* Cs3ZnH5 (I4/mcm), missing H atom, 4c (0, 0, 0): r²SCAN with HSE06 band edges (remark: further charges may be stable) number of unpaired electrons per defect of charge +1 0.00, number of unpaired electrons per defect of charge 0 1
* ZnBeSe2 (I-42d), Se on Zn's site: r²SCAN with HSE06 band edges number of unpaired electrons per defect of charge +2 0.00, number of unpaired electrons per defect of charge +1 1, number of unpaired electrons per defect of charge 0 0.00, number of unpaired electrons per defect of charge -1 1, number of unpaired electrons per defect of charge -2 0.00
* Na2Te2O5 (C2/c), Sb replacing Te, 8f lattice site located at 0.19, 0.41, 0.45: r²SCAN with HSE06 band edges number of unpaired electrons per defect of charge +1 0.00, number of unpaired electrons per defect of charge 0 1, number of unpaired electrons per defect of charge -1 0.00
* Ba4O3 (P-43m), missing O atom: r²SCAN+rVV10 with HSE06 band edges number of unpaired electrons per defect of charge -1 1